DFT results

CoAuGe2 (space group R-3m) by DFT (r2SCAN) -> unsigned on-site spin magnetic moment (Co, w/ SOC) 1.02 μB
copper tungsten oxide Cu3WO6 (space group Pa-3) by DFT (r2SCAN) -> unsigned on-site spin magnetic moment (Cu, w/ SOC) 0.61 μB